Simulation summary

Compound; System; Method; Remark; Charge state of lowest formation energy for E_F from E_v to E_c of monolayer WSe2 [e]
an O dangling bond (backed by two Hf) near the interface of amorphous HfO2 on monolayer WSe2; 1.0 Å into the amorphous HfO2 from interface 2; TASK; "one site in one model; shallow levels aren't counted; a metastable neutral radical may be missing"; -1